Calculated properties

r2SCAN meta-GGA predicts that interstitial O in amorphous In-Ga-Zn oxide (In:Ga:Zn = 2:3:1) (at a site where it rests at charge 0 as a peroxide ion, with O bonded to In at 2.11 Å, In at 2.17 Å, and O bonded to In at 2.12 Å, In at 2.12 Å) (remark: a learned potential made the glass; not checked against measurements, and a related check on crystals missed; a single hole may be bound too weakly; one site in one model; includes a lasting rearrangement of the glass; a lower form of another sort isn't counted; the holes would rather be in the valence band) has a transition level below conduction band (-1/-2) of 1.45 eV and a transition level above valence band (-1/-2) of -0.05 eV. HSE06 on r2SCAN geometries gives an O atom (bonded to 1 In and 2 Zn; 2.64 Å from the defect) at an O vacancy with two H 4.3 Å away (charge 0; as two H on metals; the missing O was bonded to 4 In; the metals nearest to the vacant site are In at 2.2 Å, In at 2.7 Å, In at 2.7 Å, In at 2.9 Å and Zn at 3.0 Å) in amorphous indium zinc oxide with an atomic In:Zn ratio of 1:2 (remark: such values missed their lab check; a learned potential made the glass; includes a lasting rearrangement of the glass) a quadrupole coupling C_Q of ¹⁷O of 4.30 MHz. r2SCAN meta-GGA gives an In atom (bonded to 5 O; 2.83 Å from the defect) at an O vacancy holding one H (charge +1; as H on metal; the missing O was bonded to 3 In; nearest metals In at 1.9 Å, In at 2.0 Å, In at 2.1 Å, Zn at 3.5 Å and In at 3.5 Å) in amorphous indium zinc oxide with an atomic In:Zn ratio of 5:1 (remark: not checked against measurements; a learned potential made the glass; without the cell's charged background, about 0.2 eV higher per unit of positive charge; with the core hole its sign may differ) an initial-state In 1s binding-energy shift (relative to its element's mean in the defect-free film) of 0.23 eV and an initial-state In 1s binding-energy shift (relative to the same atom without the defect) of -0.03 eV. HSE06 on r2SCAN geometries gives an O atom (bonded to 1 In, 1 Ga and 1 Zn; 2.81 Å from the defect) at an O vacancy holding two H (charge +2; as one H on metal and a hydroxyl; the missing O was bonded to 3 Ga and 1 Zn; nearest metals Ga at 1.8 Å, Ga at 2.0 Å, Ga at 2.4 Å, Zn at 2.7 Å and Ga at 3.5 Å) in amorphous oxide with a metal composition of In:Ga:Zn = 1:4:1 (remark: such values missed their lab check; a learned potential made the glass) a quadrupole coupling C_Q of ¹⁷O of 5.38 MHz. r2SCAN+rVV10 gives an unsupported 6-cation-layer Hf0.5Zr0.5O2 (-111) slab cleaved from the monoclinic P21/c phase (Hf and Zr in alternate planes, with 2 H2O taken up on each face, doped with 2 La for Hf and 1 O vacancy per 44 Å² cell, dopants in the outermost cation layer at the face with the higher vacuum level before doping) (remark: not checked against measurements; includes a lasting rearrangement of the host; sensitive to the arrangement of H) a mean change on doping in the bond vectors of cation layer 1 (counted from the face with the higher vacuum level before doping) of 0.54 Å, a mean change on doping in the bond vectors of cation layer 2 (counted from the face with the higher vacuum level before doping) of 0.10 Å, a mean change on doping in the bond vectors of cation layer 3 (counted from the face with the higher vacuum level before doping) of 0.03 Å, a mean change on doping in the bond vectors of cation layer 4 (counted from the face with the higher vacuum level before doping) of 0.01 Å, a mean change on doping in the bond vectors of cation layer 5 (counted from the face with the higher vacuum level before doping) of 0.01 Å and a mean change on doping in the bond vectors of cation layer 6 (counted from the face with the higher vacuum level before doping) of 0.00 Å. HSE06 hybrid DFT predicts that O interstitial near the a-Al2O3/β-Ga2O3(-201) interface (0.7 Å into the β-Ga2O3 from interface 1, bonded to 1 Al + 1 Ga + 1 O at charge +1, bonded to 3 Al at charge -2) (remark: one site in one model; a metastable level; the defect moves or rebonds away from this site; its depth differs with its charge; this method missed its lab check) has a transition level above valence band of β-Ga2O3 (0/-1) of 3.31 eV, a transition level below conduction band of β-Ga2O3 (0/-1) of 0.88 eV, a transition level above valence band of amorphous Al2O3 (0/-1) of 2.63 eV, a transition level below conduction band of amorphous Al2O3 (0/-1) of 2.81 eV, a transition level above valence band of β-Ga2O3 (-1/-2) of 2.85 eV and a transition level below conduction band of β-Ga2O3 (-1/-2) of 1.34 eV. RPBE//r2SCAN+rVV10 gives the ligand transfer F* + Ga(NMe2)3 → NMe2* + GaF(NMe2)2, which hands NMe2 to a top Zr atom (originally bonded to 6 F) on β-ZrF4 (100) surface (simulation cell with a 1.54 nm² cross-section parallel to the surface) (remark: r2SCAN+rVV10 missed its lab check on barriers; a lower path may exist) an activation barrier (from the adsorbed state) of 0.71 eV, a transition-state energy (relative to the separated reactants) of 0.81 eV and a reverse barrier (from the adsorbed products) of 0.12 eV. LAK on r2SCAN geometries gives MgZnO2(Pmc21):Ta_Mg 6.25%, 1.3×10²¹ cm⁻³ (ordered alloy, periodic array of neutral dopants, at the undoped r2SCAN lattice, site symmetry 1, no spin-orbit coupling) (remark: the same calculation in HSE06 missed its lab check; another form is close in energy, and other methods may prefer it) a calculated change in the band gap on doping (between the host-like band edges) of 0.534 eV. r2SCAN meta-GGA predicts that the hydrogen-magnesium pair (H_i–Mg_Si) in quartz (SiO2) (P3221) (most stable geometry for each charge state) (remark: the supercell may bias an open shell's anisotropy; not checked against measurements) has a lowest principal value of the elastic dipole (positive if it expands the crystal) (charge 0) of 0.0 eV, a middle principal value of the elastic dipole (positive if it expands the crystal) (charge 0) of 5.0 eV and a highest principal value of the elastic dipole (positive if it expands the crystal) (charge 0) of 10.7 eV. HSE06 hybrid DFT predicts that fluorine incorporated in place of oxygen in the amorphous InGaZnO4 network (O site with Zn–O = 1.91 Å and In–O = 2.16, 2.16, 2.29 Å before defect formation) (remark: a learned potential made the glass; not checked against measurements; one site in one model) has a Fermi level, counted upwards from the conduction band minimum, at which the ion takes two electrons and parts into a neutral O vacancy and a distant ion (charge +1) of 0.71 eV. LC-ωPBE-D3(BJ)/SMD//B3LYP-D4 predicts that the aqueous hydrolysis of the silicon model compound SiH(SiH3)2-SiH3 at the Si-Si bond (direct mechanism in pure water, no adduct, 4 extra explicit H2O) (remark: this method missed its lab check) has a Gibbs energy of the reactant complex relative to the separated reactants (25 °C) of 24.4 kJ/mol, a Gibbs energy of the transition state relative to the separated reactants (Si-O forms, Si-Si breaks and H transfer, 25 °C) of 158.9 kJ/mol and a Gibbs energy of the product complex relative to the separated reactants (25 °C) of -20.9 kJ/mol. HSE06 hybrid DFT predicts that the tin-niobium pair (Sn_Hf–Nb_Hf) in monoclinic HfO2 (q = -2, S = 1/2, approximately C1 symmetry) has a net spin on all the Hf atoms of 0.04 electrons, a net spin on all the Nb atoms of 0.77 electrons, a net spin on all the O atoms of 0.19 electrons and a net spin on all the Sn atoms of 0.00 electrons. HSE06-D3(BJ)//r2SCAN+rVV10 gives the etch step *OH + *OH → *O + H2O(g) (H2O forming from OH and a neighbouring OH; once the site has reacted with 2 HCl) on bare surface of noncrystalline Al2O3 (before the step the site O has bonds of 0.97 (to H) and 1.85, 1.88 and 2.40 Å (to Al), of which the 0.97 Å one breaks, 1.11 nm² slab cell) (remark: not checked against measurements; includes a rearrangement after desorption; one patch of a glass that a learned potential made) a desorption energy of the gaseous product of 0.70 eV. r2SCAN meta-GGA predicts that interstitial F in Nb2N (P-31m) (another low site, F next to 6 Nb and 2 N, 2.17 Å from the nearest ideal Nb site) (remark: rough, from a coarse k-mesh) has a relaxation volume of 5.9 Å³. optB88-vdW//rev-vdW-DF2 gives SiH2Cl2 adsorbed on silicon-terminated RhSi(011) with the MnP structure (lattice axes b < a < c) and a precoverage of 20.2 Rh per nm² (1.58 nm² of surface per periodic cell) (remark: the same calculation in rev-vdW-DF2 missed its lab check on clean surfaces; an adsorbed state may be short-lived; it may split as it lands) an adsorption energy (negative if bound) of -0.92 eV. PBEsol ΔSCF on r2SCAN+rVV10 geometries predicts that a C atom (in C3H9Si; bonded to 3 H and Si; one of 3 alike) of the adsorbed product of the step SiMe3(NMe2) → SiMe3* + NMe2* on clean Rh(111) (surface coverage 1.01 nm⁻²) (remark: its lab check passed, but had no case like this; the product may have lower forms) has a core-level C 1s binding energy (from the Fermi level, calibrated to one measured line) of 283.25 eV. r2SCAN meta-GGA predicts that a Si dangling bond (three C back-bonds) near the nitrided SiO2/4H-SiC(0001) and (000-1) interfaces (0.7 Å into the 4H-SiC from interface 1, the Si face, (0001), of 4H-SiC against nitrided SiO2, total charge 0, reaction: Si• + H2S → Si-SH + H) (remark: one path at one site in one model; the bonds that change differ from those named; the end was held apart, and is no minimum; a doubtful saddle; no saddle lies above both ends; not checked against measurements) has a reverse barrier of 0.00 eV. CCSD(T)//ωB97X-D3(BJ) predicts that the gas-phase ligand exchange ReF6 + BH3 → ReHF5 + BH2F (remark: not checked against measurements; strong spin-orbit coupling is left out) has a reaction enthalpy at 298 K of -73.9 kJ/mol. r2SCAN+rVV10 predicts that the etch step (*Ge)SiH(OH)2 + H2O(g) → *GeH + SiH(OH)3(g) (H2O breaking the last Si-Ge back bond) on slab of Ge(111) whose top-layer atoms are each capped with one H (computational cell spanning 1.25 nm² in the surface plane) has a change in the cell's outward dipole (at the transition state, from the surface before the step) of 0.43 e Å, a Hirshfeld charge of the reacting Ge atom (at the transition state) of -0.09 e, a Hirshfeld charge of the reacting Si atom (at the transition state) of 0.47 e, a Hirshfeld charge of the reacting O atom (at the transition state) of -0.11 e, a Hirshfeld charge of the reacting H atom (at the transition state) of 0.14 e and a change in the cell's outward dipole (after the step, with any gaseous product gone, from the surface before the step) of 0.23 e Å. HSE06 hybrid DFT gives the iron-calcium pair (Fe_Ga–Ca_Ga) in beta-Ga2O3 (C2/m) (most stable geometry for each charge state) (remark: the supercell may bias an open shell's anisotropy; not checked against measurements) a lowest principal value of the elastic dipole (positive if it expands the crystal) (charge +1, Fermi level at the valence band top) of 7.0 eV, a middle principal value of the elastic dipole (positive if it expands the crystal) (charge +1, Fermi level at the valence band top) of 8.7 eV and a highest principal value of the elastic dipole (positive if it expands the crystal) (charge +1, Fermi level at the valence band top) of 12.9 eV. PBEsol on HSE06 geometries predicts that an O vacancy with added S (charge 0; 0.4 Å into the amorphous Al2O3 from the interface; nearest its centre are S at 0.0 Å, Al at 2.3 Å and Al at 2.4 Å) in a stack of amorphous Al2O3 on an amorphous In3GaZn2O8 substrate (remark: atoms' shifts narrowly missed their lab check; one small model of the interface; includes a wider rearrangement of the stack) has an initial-state Al 2p binding-energy shift caused by the defect (one atom 2.3 Å from the defect's centre) of 0.18 eV, an initial-state Al 2p binding-energy shift caused by the defect (one atom 2.4 Å from the defect's centre, the lower in value of 2 sorts there) of -0.36 eV, an initial-state Al 2p binding-energy shift caused by the defect (one atom 2.4 Å from the defect's centre, the higher in value of 2 sorts there) of -0.02 eV, an initial-state Al 2p binding-energy shift caused by the defect (one atom 2.5 Å from the defect's centre) of 0.22 eV, an initial-state O 1s binding-energy shift caused by the defect (one atom 2.8 Å from the defect's centre) of -0.18 eV and an initial-state O 1s binding-energy shift caused by the defect (one atom 2.9 Å from the defect's centre, the 4th highest in value of 4 sorts there) of -0.51 eV. HSE06 on r2SCAN geometries gives an In atom (with a share of the trapped electrons; neighbours O at 2.09, 2.12, 2.12 and 2.20 Å; nearest metal Ga at 2.81 Å; 2.05 Å from the defect) at an O vacancy with one H 2.5 Å away (charge -1; as H on metal; the missing O was bonded to 3 In and 1 Ga; the metals nearest to the vacant site are Ga at 1.6 Å, In at 2.1 Å, In at 2.2 Å, In at 2.4 Å and In at 3.6 Å) in amorphous oxide with a metal composition of In:Ga:Zn = 10:1:1 (remark: such values missed their lab check, which had only other elements; a learned potential made the glass; the structure isn't a minimum in HSE06; metals trap two of the electrons, and in HSE06 such forms are almost never as stable as charge +1) a quadrupole coupling C_Q of ¹¹⁵In of 221 MHz and a field-gradient asymmetry η of 0.19. r2SCAN+rVV10 predicts that the 8-cation-layer free-standing (100) slab of NaCl-type GaN (Fm-3m) (2×2 slab, coverage of 2 HF per 36 Å² on each face) (remark: not checked against measurements; the film left that phase as it relaxed, and what it became depends on the search) has an effective coordination number in cation layer 1 (counted from the surface, mean of both faces) of 3.9, an effective coordination number in cation layer 2 (counted from the surface, mean of both faces) of 4.0, an effective coordination number in cation layer 3 (counted from the surface, mean of both faces) of 4.0 and an effective coordination number in cation layer 4 (counted from the surface, mean of both faces) of 4.0. r2SCAN + T-matrix and Boltzmann transport gives a titanium-on-aluminum substitution in cubic AlSb (within the relaxation time approximation at 300 K, 1 × 10^20 defects per cm^3, each with charge -1 and 2 unpaired electrons, no scattering by free carriers) (remark: this method missed its lab check on dopants that give free carriers; the defect's scattering is probably a little low; leaves out scattering by the defect's spin or reorientation) a phonon frequency (below which 50% of the heat is carried) of 1.5 THz and a phonon mean free path (below which 50% of the heat is carried) of 230 nm.